According to r²SCAN, Hf transport along the Σ11 (113)/[1-10] symmetric tilt grain boundary in face-centred cubic Cu (remark: this method missed its lab check) has an activation energy Q for diffusion parallel to [1-10], incl. any defect formation of 1.44 eV, an activation energy Q for diffusion parallel to [33-2], incl. any defect formation of 1.67 eV, an activation energy difference relative to bulk diffusion, along the easiest direction of -0.21 eV and a difference between grain-boundary and bulk activation energies plus segregation energy (lowest-barrier direction) of -0.60 eV.
At the r²SCAN level, Ti diffusion along the Σ11 (332)[1-10] symmetric tilt grain boundary in bcc Mo (remark: this method missed its lab check) shows an activation energy Q for diffusion parallel to [1-10], incl. any defect formation of 3.21 eV, an activation energy Q for diffusion parallel to [11-3], incl. any defect formation of 2.82 eV, an activation energy difference relative to bulk diffusion, along the easiest direction of -1.74 eV and a difference between grain-boundary and bulk activation energies plus segregation energy (lowest-barrier direction) of -1.64 eV.